Calculated properties

1. MgNi₂As₂ in C2/m: r2SCAN meta-GGA color coordinate L* 74, CIELAB a* (+ red, − green) 0.00, b* 1, C* (CIELAB color) 1
2. Nb₂RhPd in P4/mmm: r2SCAN meta-GGA color coordinate L* 85, CIELAB a* (+ red, − green) -1, b* 10, C* (CIELAB color) 10